{"formula": "Re7CN2", "sg": "P-6m2, No. 187", "case": "rich: C", "xc": "DFT-r2SCAN", "γ (most stable face and termination, C-rich limit) [J m-2]": 1.33, "electron work function for the energetically most favorable surface orientation and termination in the carbon-rich limit [eV]": 6.78}
{"formula": "Ta4AuC3", "sg": "P6_3/mmc, No. 194", "case": "rich: C", "xc": "DFT-r2SCAN", "γ (most stable face and termination, C-rich limit) [J m-2]": 1.00, "electron work function for the energetically most favorable surface orientation and termination in the carbon-rich limit [eV]": 4.42}
{"formula": "Re10OsC3N2", "sg": "P-6m2, No. 187", "xc": "DFT-r2SCAN", "γ (most stable face and termination, C-rich limit) [J m-2]": 1.52, "electron work function for the energetically most favorable surface orientation and termination in the carbon-rich limit [eV]": 5.77}